First-principles data

compound & space group & theory & enthalpy of mixing ΔH_mix from the Cm end members In8P6AsSb and Ga8P6AsSb [meV per atom] \\
\hline
In6Ga2P6AsSb & Cm & AM05 & 6.416 \\